{"compound": "C5H4O3", "space_group": "P21/c", "system": "at 8 GPa", "method": "r2SCAN+D3(BJ)", "remark": "doubtful: the cell isn't fully relaxed", "hole effective mass mh* harmonically averaged over directions [m_e]": 2.811}
{"compound": "triclinic InCrBF6", "space_group": "P1, #1", "system": "all spins aligned parallel", "method": "r²SCAN", "net magnetization [Bohr magnetons per atom]": 0.44}
{"compound": "CdO", "space_group": "Fm-3m", "method": "MS2", "density of states within about 0.2 eV of the Fermi energy [states/eV per atom]": 0.230, "Fermi-surface average of vF [10⁵ m/s]": 2.211}
{"compound": "tetragonal In2GeTe", "space_group": "I-42d, #122", "method": "PET-OMat-S (machine-learned potential)", "V/N [Å^3/atom]": 34.2}
{"compound": "trigonal WCrSi4C6", "space_group": "P3m1, #156", "method": "r²SCAN", "V/N [Å^3/atom]": 11.0}
{"compound": "1T-titanium(IV) telluride", "system": "ε_[11-20] = -1%, uniaxial", "method": "TASK", "density of states within about 0.2 eV of the Fermi energy [states/eV per atom]": 0.361, "Fermi-surface average of vF [10⁵ m/s]": 4.012}
{"compound": "MgHg4S4Te", "space_group": "I-4m2", "method": "HSE", "calculated band gap [eV]": 0.36}
{"compound": "tetragonal Pb2SnSTe2", "space_group": "I4/mmm, #139", "system": "pressurized to 4.5 GPa", "method": "HSE", "a-axis length [Å]": 4.360, "cell length c [Å]": 18.31, "calculated density [g/cc]": 7.828, "mean nearest-neighbour (NN) spacing [Å]": 2.970, "smallest first-neighbour distance of lead [Å]": 2.856, "longest Pb bond length in the first coordination shell [Å]": 3.215}
{"compound": "monoclinic H6InGaN2F6", "space_group": "Cm, #8", "system": "(001) biaxial strain, ε = -1%", "method": "mBJ", "calculated Eg^dir [eV]": 7.850}
{"compound": "rhombohedral CrV2NbN4", "space_group": "R3m, #160", "method": "MACE-MPA-0 (machine-learned potential)", "isotropic shear modulus μ (Hill approximation) [GPa]": 89.44, "Hill Young's modulus EH [GPa]": 239.2, "elastic modulus C11 [GPa]": 363.5, "elastic modulus C12 [GPa]": 191.5, "elastic modulus C13 [GPa]": 192.2, "elastic modulus C33 [GPa]": 329.7}
{"compound": "rhombohedral YRhH6", "space_group": "R-3m, #166", "method": "GGA-PBEsol", "electron band mass [m_e]": 0.51}
{"compound": "tetragonal Rb2TeO4 (rubidium tellurate)", "space_group": "I4/mmm, #139", "method": "GGA-PBEsol", "static relative permittivity": 14.9}